At the r2SCAN+rVV10 level, an F atom (bonded to Hf of the surface) of reacted XeF2 (split into Xe (on Hf) and 2 × F (on Hf)) on clean m-HfO₂(1̄11) (coverage 0.76 per nm²) (remark: other products may be lower) shows an adsorbate–surface F–Hf bond length of 1.90 Å and a height above the topmost non-hydrogen atom of the adsorbate-free surface of 1.5 Å.